clean Si(001)-2x1, rebonded SB-stepped, reaction Si2H6(g) → Si2H5* + H* (dissociative adsorption) at the two atoms of the upper terrace's last dimer (bare Si and bare Si), 4.73 nm² cell
functional: transition-state theory on r2SCAN+rVV10
remark: this method missed its lab check on barriers; the steps were kept buckled, though a level form with spins is lower in some methods
log10 of the rate constant in s⁻¹ from the adsorbed state at 800 °C: 10.1
log10 of the rate constant in s⁻¹ from the adsorbed state at 1000 °C: 10.4

α-GeSe, Ti on the Ge site
functional: hybrid DFT (HSE06)
remark: a charge may not be stable; a further charge may be stable; this method missed its lab check
lowest thermodynamically stable charge state: -2 e

polar orthorhombic HfO$_2$ (space group Pca2_1) with 12.5% of the cations replaced by La and 6.25% of the anions replaced by F, stress-free, one quasi-random Hf28La4O60F4 cell, uniform polarization reversal with the polar and spacer layers swapping roles
functional: DFT (PBEsol)
remark: not checked against measurements; another path to the same state is lower
ΔE$_{sw}$ (switching barrier): 89.5 meV per formula unit

oxygen vacancy in amorphous Ga–Zn–O (Ga:Zn = 5:1), 174-atom sample no. 3, Fermi level at the conduction band minimum, against ½O2
functional: HISS
remark: a learned potential made the glass; not checked against measurements; the highest saddle's energy is only estimated; corrected for the glass's own relaxation
sum of the lowest formation energy and the long-range migration barrier, charge +2: 5.73 eV

InGaZnO4 in P2/m, Sn on Ga's site next to interstitial O, Ga and Zn ordered in rows, charge 0, spin 1/2, about C1 symmetry
functional: r2SCAN on HSE06 geometries
remark: this charge is never the stable one
summed spin population Σρ(Ga): 0.00 electrons
summed spin population Σρ(In): 0.00 electrons
summed spin population Σρ(O): 1.00 electrons
summed spin population Σρ(Sn): 0.00 electrons
summed spin population Σρ(Zn): 0.00 electrons

substrate-free Hf$_{0.5}$Zr$_{0.5}$O$_2$ film 6 cation layers thick, cut parallel to the (001) plane of the tetragonal P42/nmc crystal, indexed on a 3.6 × 3.6 × 5.2 Å cell, Hf and Zr in alternate planes, at +3% biaxial strain, bare, held to its symmetry
functional: r2SCAN+rVV10
remark: not checked against measurements; keeps its phase only while its symmetry is held
out-of-plane distance between metal-ion layers 1 and 2, numbered from each free surface and averaged over the two: 2.626 Å
out-of-plane distance between metal-ion layers 2 and 3, numbered from each free surface and averaged over the two: 2.611 Å
out-of-plane distance between metal-ion layers 3 and 4, numbered from each free surface and averaged over the two: 2.576 Å

decomposition of adsorbed Mo(HCl)N to adsorbed MoN and HCl over the Mo/N-terminated (001) surface of β-Mo$_2$N
functional: r2SCAN+rVV10//rev-vdW-DF2
remark: the same calculation in rev-vdW-DF2 missed its lab check
activation energy from the adsorbed reactant: 0.40 eV

ZrO$_2$ (monoclinic, P21/c), clamped to the polar phase's (101) plane at +3% biaxial strain, in its own lowest orientation
functional: DFT (PBEsol)
remark: not checked against measurements
orientationally averaged static dielectric constant, clamped cell: 21.0
static permittivity normal to the film (at fixed strain, with its long axis at about 45° to the film's normal, its twofold axis in the film's plane and the normal within its obtuse angle): 22.1
direction-averaged optical permittivity: 5.44
lowest eigenvalue of the clamped static dielectric tensor: 17.5
second-largest principal static permittivity at constant strain: 21.5
maximum principal static dielectric constant, strain-clamped: 23.8

gas-phase dissociative ionization e⁻ + Si(OMe)3 → Si(OMe)2 + OCH3⁺ (rearranged) + 2 e⁻
functional: ωB97M-V//ωB97X-D3(BJ)
remark: not checked against measurements
thermodynamic energy threshold E$_{thr}$ at 0 K: 9.77 eV

a-Al$_2$O$_3$ with a surface OH coverage of 7.2 per nm², MoO2Cl2 adsorbed on a full inhibitor layer of benzenethiol (bound by PhSH + OH* → C6H5S* + H2O; 2.7 per nm²), 1.11 nm² cell
functional: transition-state theory on optB88-vdW//r2SCAN+rVV10
remark: not checked against measurements; one patch of a glass that a learned potential made; the slab has a lower form; with estimated vibrations
k$_B$ T² d ln k$_{des}$/dT for molecular desorption at 400 °C: 1.10 eV
log10 of the rate constant for non-dissociative desorption in s⁻¹ at 250 °C: 6.6
log10 of the rate constant for non-dissociative desorption in s⁻¹ at 400 °C: 9.0
log10 of the rate constant for non-dissociative desorption in s⁻¹ at 550 °C: 10.5

the asymmetric 93° grain boundary (-1 -1 0)/(4 0 1) in C49 ZrSi2
functional: DFT (r2SCAN)
excess volume per unit interface area: 0.34 Å
minimum Si-Si internuclear distance: 2.26 Å
nearest-neighbour Si–Zr spacing (minimum): 2.63 Å
minimum Zr-Zr internuclear distance: 3.12 Å

[Ta(C$_{10}$H$_{12}$N$_2$O$_8$)(OH)(H$_2$O)] in aqueous solution, square antiprismatic, singlet, ligand bound by 2 amine N and 4 carboxyl O; ligand, in any protonation state: ethylenediaminetetraacetate
functional: B3LYP-D4/C-PCM with 12 explicit outer waters
average Ta–O(carboxyl) bond length: 2.071 Å
mean length of the Ta–N bonds to the ligand's amine donors: 2.447 Å
mean Ta–O(hydroxo) distance: 1.965 Å
average Ta–OH₂ bond length: 2.162 Å
number of hydrogen bonds accepted from the solute by outer-shell water molecules: 3
number of hydrogen bonds accepted from outer-sphere water molecules: 7